Simulation summary

[transition-state theory on r2SCAN+rVV10 with PBEsol's prefactor] a single Cu adatom on Cu(111) with W in a quarter of its top layer (remark: not checked against measurements; the added element's arrangement is assumed): k_hop per path along the easiest direction (T = 25 °C) = 6.3e+09 s⁻¹, k_hop per path along the easiest direction (T = 100 °C) = 2e+10 s⁻¹, k_hop per path along the easiest direction (T = 250 °C) = 7.5e+10 s⁻¹